Calculated properties

| crystal | system | theory | remark | C–H bond length [Å] | perpendicular height above the outermost heavy atom of the adsorbate-free substrate [Å] |
|---|---|---|---|---|---|
| amorphous SiO2 surface at a coverage of 4.1 OH per nm² | C atom (in a molecule with no bond to the surface; bonded to 3 H and Hf; C-Hf 2.27 Å) of intact adsorbed HfCp2Me2, areal coverage of 0.69 per square nanometer | r2SCAN+rVV10 | one small patch, and a learned potential made the glass; the surface is metastable, as it has a lower form | 1.10 | 2.0 |